Within DFT (PBE), NbO<sub>4</sub>Ti (I-4m2) (ε_[100] = +0.75%, uniaxial) is found to have a calculated band gap of 0.00 eV.

ordered Ge<sub>0.3</sub>Si<sub>0.7</sub> (R3m) was studied in GFN1-xTB (tight binding), where its aggregate shear-wave velocity V<sub>S</sub> equals 3.759 km/s and its θ<sub>D</sub> from the mean sound velocity equals 440.8 K.

Within DFT (PBE), GeNi<sub>2</sub>Sc<sub>3</sub>Si<sub>2</sub> (Cmcm) is found to have a calculated k-mesh bandgap (can be wider than the actual bandgap, values under 0.1 eV given as 0) of 0.00 eV.

Within DFT (PBE), HfO<sub>8</sub>SiZr<sub>2</sub> (I-4) is found to have a directionally averaged hole effective mass (harmonic mean) of 2.215 m₀.

Within DFT (PBEsol), Co<sub>2</sub>Li<sub>9</sub>Sr (P6/mmm) is found to have a calculated density of 2.054 g cm⁻³, an average nearest-neighbor distance of 2.623 Å, a length of lattice vector a of 9.198 Å, a c of 2.957 Å and a Sr-site bond length averaged over the 2 nearest neighbours of 2.957 Å.

CuMgSSe (P3m1) was studied in r2SCAN meta-GGA, where its frequency of the lowest Γ-point optical mode (negative values denote imaginary frequencies) equals 65.12 cm-1.

Within DFT (PBE), rubidium niobate (P4mm) (cell parameters taken from KNbO<sub>3</sub>) is found to have a frequency of the lowest Γ-point optical mode (negative values denote imaginary frequencies) of -114.0 cm-1.

Within DFT-LDA, cubic caesium tin bromide (under biaxial strain of +1% in the (110) plane, other dimensions fixed) is found to have a directionally averaged hole effective mass (harmonic mean) of 0.036 m₀, a strain energy per atom of 1.304 meV per atom and a mean in-plane stress (negative in compression) of 0.546 GPa.